Computed values

[r2SCAN meta-GGA] BaPt2Si4 (space group I4/mmm, no. 139): field gradient Vzz (Pt) = 5.65 ×10²¹ V/m², field gradient's asymmetry (Pt) = 0.00
[r2SCAN meta-GGA] TaRuRhIr (space group Pmmm, no. 47): field gradient Vzz (Ta) = 2.80 ×10²¹ V/m², field gradient's asymmetry (Ta) = 1, field gradient Vzz (Ru) = -1.01 ×10²¹ V/m², field gradient's asymmetry (Ru) = 0.95
[r²SCAN+rVV10] RbSrIrCl6 (space group P312, no. 149): field gradient Vzz (Ir) = 0.049 ×10²¹ V/m², field gradient's asymmetry (Ir) = 0.00, quadrupole coupling size (Ir) = 0.961 MHz, highest NQR line (Ir) = 0.480 MHz
[r2SCAN meta-GGA] Mg2IrPd (space group P4/mmm, no. 123): field gradient Vzz (Ir) = 6.89 ×10²¹ V/m², field gradient's asymmetry (Ir) = 0.00
[r2SCAN meta-GGA] Fe3Ir2Pd (space group P4/mmm, no. 123): field gradient Vzz (Ir) = 8.94 ×10²¹ V/m², field gradient's asymmetry (Ir) = 0.00, quadrupole coupling size (Ir) = 176 MHz, highest NQR line (Ir) = 88.2 MHz
[r2SCAN meta-GGA] W5RhIr6 (space group Immm, no. 71): field gradient Vzz (Rh) = -1.13 ×10²¹ V/m²
[r2SCAN meta-GGA] YRh2Ir3 (space group P6/mmm): field gradient Vzz (Rh) = -2.60 ×10²¹ V/m², field gradient Vzz (Ir) = -10.0 ×10²¹ V/m², field gradient's asymmetry (Ir) = 0.49
[r2SCAN meta-GGA] La2IrAuC (space group P4/mmm, no. 123): field gradient Vzz (Ir) = -73.5 ×10²¹ V/m², field gradient's asymmetry (Ir) = 0.00
[r2SCAN meta-GGA] La2Rh3IrSi4 (space group P-4m2): field gradient Vzz (Ir) = -7.36 ×10²¹ V/m², field gradient's asymmetry (Ir) = 0.00
[r2SCAN meta-GGA] Sr8PtIn2 (space group C2/m, no. 12): field gradient Vzz (Pt) = -8.76 ×10²¹ V/m², field gradient's asymmetry (Pt) = 0.84
[r2SCAN meta-GGA] SrZrNbIr2 (space group I-4m2, no. 119): field gradient Vzz (Ir) = -24.8 ×10²¹ V/m², field gradient's asymmetry (Ir) = 0.34, quadrupole coupling size (Ir) = 490 MHz, highest NQR line (Ir) = 250 MHz
[r2SCAN meta-GGA] IrCu2Ga8 (space group C2/m, no. 12): field gradient Vzz (Ir) = -3.99 ×10²¹ V/m², field gradient's asymmetry (Ir) = 0.81, quadrupole coupling size (Ir) = 78.8 MHz, highest NQR line (Ir) = 43.5 MHz, field gradient's asymmetry (Cu) = 0.62
[r2SCAN meta-GGA] IrSb (space group P63/mmc, no. 194): field gradient Vzz (Ir) = -12.9 ×10²¹ V/m², field gradient's asymmetry (Ir) = 0.00, quadrupole coupling size (Ir) = 254 MHz, highest NQR line (Ir) = 127 MHz
[r²SCAN+rVV10] C12H14HgN6S2 (space group P-1): field gradient Vzz (Hg) = -36.5 ×10²¹ V/m², field gradient's asymmetry (Hg) = 0.57, quadrupole coupling size (Hg) = 342 MHz, highest NQR line (Hg) = 180 MHz
[r2SCAN meta-GGA] RhIr2 (space group Immm): field gradient Vzz (Ir) = -2.16 ×10²¹ V/m², field gradient's asymmetry (Ir) = 0.13, quadrupole coupling size (Ir) = 42.6 MHz, highest NQR line (Ir) = 21.4 MHz
[r2SCAN meta-GGA] AuSi (space group C2/m): field gradient Vzz (Au) = 47.5 ×10²¹ V/m², field gradient's asymmetry (Au) = 0.19, quadrupole coupling size (Au) = 628 MHz, highest NQR line (Au) = 316 MHz
[r²SCAN+rVV10] C14H14Br4Hg2S2 (space group C2/c): field gradient Vzz (Hg) = -38.0 ×10²¹ V/m², field gradient's asymmetry (Hg) = 0.56, quadrupole coupling size (Hg) = 355 MHz, highest NQR line (Hg) = 187 MHz
[r2SCAN meta-GGA] Nb2PtAl3 (space group P63/mmc, no. 194): field gradient Vzz (Pt) = 7.36 ×10²¹ V/m², field gradient's asymmetry (Pt) = 0.00
[r2SCAN meta-GGA] La4IrPtAu2 (space group P2/m, no. 10): field gradient Vzz (Ir) = -5.92 ×10²¹ V/m², field gradient's asymmetry (Ir) = 0.27, quadrupole coupling size (Ir) = 117 MHz, highest NQR line (Ir) = 59.1 MHz, field gradient Vzz (Pt) = -6.85 ×10²¹ V/m², field gradient's asymmetry (Pt) = 0.01
[r2SCAN meta-GGA] Y3Ir2Al9 (space group Immm, no. 71): field gradient Vzz (Ir) = 15.5 ×10²¹ V/m², field gradient's asymmetry (Ir) = 0.97, quadrupole coupling size (Ir) = 306 MHz, highest NQR line (Ir) = 176 MHz
[r2SCAN meta-GGA] CaPt3In2 (space group P6/mmm, no. 191): field gradient Vzz (Pt) = -13.1 ×10²¹ V/m², field gradient's asymmetry (Pt) = 0.30
[r2SCAN meta-GGA] Th3Au2Si4 (space group C2/m, no. 12): field gradient Vzz (Au) = 7.43 ×10²¹ V/m², field gradient's asymmetry (Au) = 0.69, quadrupole coupling size (Au) = 98.2 MHz, highest NQR line (Au) = 52.9 MHz
[r2SCAN meta-GGA] Hf4AuZn (space group P4/mmm, no. 123): field gradient Vzz (Au) = -22.8 ×10²¹ V/m², field gradient's asymmetry (Au) = 0.00, quadrupole coupling size (Au) = 301 MHz, highest NQR line (Au) = 151 MHz
[r2SCAN meta-GGA] Ba2AuZn (space group P4/mmm, no. 123): field gradient Vzz (Au) = -9.53 ×10²¹ V/m², field gradient's asymmetry (Au) = 0.00